DFT results

## ZrC (zirconium carbide) [Fm-3m, No. 225], oxygen trapped by the zirconium vacancy, 5 Zr neighboring O, with off-lattice displacement of host C
DFT-r2SCAN results
energy quantum of the softest of the three localised oxygen vibrations with the host held fixed: 42 meV
O vibrational energy ħω (middle of three modes, frozen host lattice): 44 meV
energy of the highest of the three local vibrational modes of O in a frozen host lattice: 54 meV

## NbB$_{2}$ (niobium diboride) [P6/mmm, No. 191], oxygen in an interstitial position (O$_{i}$), lowest-energy site, O coordinated by 2 B
DFT-r2SCAN results
remark: the real crystal is probably full of vacancies, unlike this ideal one
energy quantum of the softest of the three localised oxygen vibrations with the host held fixed: 67 meV
O vibrational energy ħω (middle of three modes, frozen host lattice): 80 meV
energy of the highest of the three local vibrational modes of O in a frozen host lattice: 111 meV

## NiSi$_{2}$ (nickel disilicide) [Fm-3m, No. 225], O$_{i}$ diffusion, highest saddle point along the three-dimensional migration path, O adjacent to 3 Si and 1 Ni
DFT-r2SCAN results
vibrational quantum of O for the lower of two modes orthogonal to the reaction coordinate (rigid host): 44 meV
upper local-mode energy ħω_⊥ of oxygen transverse to the path (frozen host): 83 meV

## Mo$_{2}$C (dimolybdenum carbide) [Pbcn, No. 60], oxygen in an interstitial position (O$_{i}$), a further low-energy site, O surrounded by 6 Mo and 2 C, offset 2.04 Å from the closest undisplaced Mo position
DFT-r2SCAN results
energy quantum of the softest of the three localised oxygen vibrations with the host held fixed: 41 meV
O vibrational energy ħω (middle of three modes, frozen host lattice): 49 meV
energy of the highest of the three local vibrational modes of O in a frozen host lattice: 61 meV